Simulation summary

vdW-DF2 gives rhombohedral ordered Mo0.5W1.5O3 [R3] (remark: doubtful: it includes the strain energy of another functional's geometry) an energy relative to the composition-weighted average of Mo2O3 and W2O3 in their R-3c forms of -8.229 meV per atom.